1. Si(CH3)3(OH) adsorbed on Ru(0001): RPBE//rev-vdW-DF2 (remark: the same calculation in rev-vdW-DF2 missed its lab check) adsorbate binding energy (negative = attractive) 0.08 eV, formation energy w.r.t. CH4(g) + SiH4(g) + H2O(g) + H2(g) 0.40 eV
2. m-HfO2 (-111) slab in vacuum (P21/c, 6 cation layers), Hf-site In doping in the outermost metal layer, 2 In and 1 vacant O site per 44 Å² of film, uncapped: one-shot HSE06 on r2SCAN+rVV10 orbitals and geometries (remark: not checked against measurements; the k-mesh can miss a band edge) ionisation potential of the dopant-side surface 6.97 eV, IE (face away from the dopants) 7.60 eV, electron affinity E_ea of the film face nearer the dopant atoms 3.05 eV, electron affinity (EA) at the face farther from the dopants 3.67 eV, calculated bandgap (counting any surface states) 3.9 eV
3. saddle-point configuration for an inward N hop at the (Al,Sc)-terminated Al3Sc(111) surface, the most weakly bound atom of an adsorbed layer of 4.6 N atoms/nm² (4 per cell), with the others left on the surface, between its most stable site up to 2.15 Å deep and that 2.15 to 4.3 Å deep: rev-vdW-DF2 perpendicular height of nitrogen measured from the outermost atoms of the clean surface -3.71 Å, shortest N–Al distance 1.83 Å, shortest N–Sc distance 2.13 Å, distance from N to its nearest N neighbor in the adlayer 5.24 Å, N Bader charge -2.18 e
4. BHCl2(ads) → BHCl(ads) + Cl(ads) on the Cu(111) surface: RPBE//rev-vdW-DF2 energy of the activated complex relative to the reactant in the gas phase 0.53 eV
5. breaking of the silicon-silicon bond in Si(SiH3)2(OH)-SiH3 (a molecular model of silicon) by the OH⁻ ion in water, 1 further explicit water, etchant at 1 mol/L, associative path: PBE0-D3(BJ)/SMD//B3LYP-D4 (remark: this method missed its lab check; with so few waters the separated reactants lie too high, so the etchant seems too reactive) Gibbs free energy change from the separated reactants to the product complex at 25 °C -88.0 kJ/mol
6. amorphous Ta2O5 with 4.7 OH per nm², carrying the product of O-H* + MoF6 → O-MoF5* + HF, H2 adsorbed, 1.27 nm² cell, gas at 10 Pa: transition-state theory on r2SCAN+rVV10 (remark: not checked against measurements; one patch of a glass that a learned potential made; the precursor's own reaction is doubtful; the slab has a lower form) log₁₀ of the equilibrium fractional surface coverage of the undissociated molecule at 250 °C, reactions excluded -7.7
7. non-crystalline SiO2 with 4.1 OH groups per square nanometre and Ru(CO)3(tmm·H) grafted onto O by reaction of Ru(tmm)(CO)3 with a surface O-H group, reaction Ru(CO)3(tmm·H)* + H2 → Ru(CO)2(tmm·H)(H2)* + CO, A = 1.45 nm² per cell: rev-vdW-DF2//r2SCAN+rVV10 (remark: not checked against measurements; a lower path may exist; one patch of a glass that a learned potential made; the ligand could probably leave far faster unaided; the slab has a lower form) activation energy E_a referenced to the adsorbed state 1.48 eV, transition-state energy relative to the separated reactants 1.39 eV
8. splitting of chemisorbed Ti(CH3)2 into adsorbed Ti(CH2)(CH3) and a hydrogen adatom on Al-terminated Al3Ti(110): RPBE//rev-vdW-DF2 (remark: this method puts whole depositions too far uphill) Δ_rE for separately adsorbed species 0.42 eV
9. lanthanum-doped wurtzite Al0.67Sc0.33N (16.7% of cation sites), (0001) thin film under -2% biaxial strain, one quasirandom Al24Sc16La8N48 supercell: r2SCAN+rVV10 average Bader charge of Al 2.48 e, average Bader charge of Sc 1.87 e, average Bader charge of La 1.80 e, average Bader charge of N -2.16 e
10. O out-diffusion at Al-terminated Al3Ta(110), 10.0 oxygen adatoms per square nanometer (7 per cell), all left on the surface but the most weakly bound, which reaches its best buried site no deeper than 2.15 Å from its best site 2.15 to 5 Å down: r2SCAN+rVV10 on rescaled rev-vdW-DF2 geometries (remark: not checked against measurements) overall energy barrier without zero-point correction 0.22 eV
11. pre-reaction complex of the gas-phase protolysis AlH(CH3)2 + CH3OH → AlH(CH3O)(CH3) + CH4, multiplicity = 1: ωB97X-D3(BJ) Al–C separation for the bond that undergoes scission in the reaction 1.97 Å, Mayer bond order of the Al–C bond broken in the reaction 1.03, H–O separation for the bond that undergoes scission in the reaction 0.97 Å, Mayer bond order of the H–O bond broken in the reaction 0.94, Al–O distance (bond formed in the reaction) 2.01 Å, Mayer bond order for the aluminum–oxygen bond established in the course of the reaction 0.41
12. an isolated pair of neutral Tc and Pd atoms, lowest electronic state found, head-on collision, by centre-of-mass energy: scalar-relativistic CCSD(T) (remark: not checked against measurements; less sure, as one determinant describes the pair poorly) apsis of the collision at 1 eV 1.874 Å, apsis of the collision at 3 eV 1.786 Å, apsis of the collision at 10 eV 1.603 Å
13. nitrogen substituting for oxygen in amorphous indium gallium zinc oxide (In:Ga:Zn = 2:1:3), nearest neighbors of the original O atom: Ga (1.86 Å), Zn (1.99 Å), Zn (2.07 Å), In (2.24 Å): HSE (remark: a learned potential made the glass; not checked against measurements, and a related check on crystals missed; the RPA puts such levels lower in energy; one site in one model) (+/−) transition level below the conduction band 1.22 eV
14. IGZO [P2/m], (Li_Zn–Zn_Ga) defect complex, chemically ordered cations, lowest-energy relaxed structure in each charge state: r²SCAN (remark: not checked against measurements) relaxation volume ΔV_rel of the 0 charge state 5.1 Å3, biaxial strain coefficient of the formation energy, (001) plane, tensile strain positive, charge state q = 0 -77 meV/%, ∂E_form/∂ε for [100] uniaxial loading with free lateral relaxation, tensile strain positive, charge 0 -60 meV/%
15. hydrolytic Si–N scission mediated by aqueous H2SO4 in a Si(NH2)2F-NHSiH3 cluster representing silicon nitride, associative route in 1 M pre-associated etchant with 3 extra explicit solvent waters: LC-ωPBE-D3(BJ)/SMD//B3LYP-D4 (remark: this method missed its lab check) relative Gibbs energy of adduct IM7 at 25 °C (separated reactants = 0) -103.3 kJ/mol, Gibbs energy of the eighth intermediate relative to the separated reactants (adduct, 25 °C) -110.7 kJ/mol, Gibbs energy of the ninth transition state relative to the separated reactants (Si-N breaks, 25 °C) -85.0 kJ/mol, Gibbs free energy change from the separated reactants to the product complex at 25 °C -128.8 kJ/mol
16. the gas-phase dissociative electron attachment e⁻ + Ga(NH2)3 → Ga(NH2)2 + NH2⁻: PBE0-D3(BJ)//ωB97X-D3(BJ) (remark: not checked against measurements) thermochemical threshold at 0 K 3.14 eV